crystal	system	functional	cell parameter a [angstrom]	c-axis lattice parameter [angstrom]	crystal density [g/cm^3]	mean nearest-neighbour (NN) spacing [angstrom]	expt.
corundum (Al₂O₃)	under 2 GPa	GGA-PBEsol	4.762	12.98	3.986	1.857	Al2O3 (corundum, R-3c) at ambient pressure: density = 4 g/cm³ (ruby); Al2O3 (sapphire, R-3c) at ambient pressure: a = 4.759 Å (single crystal)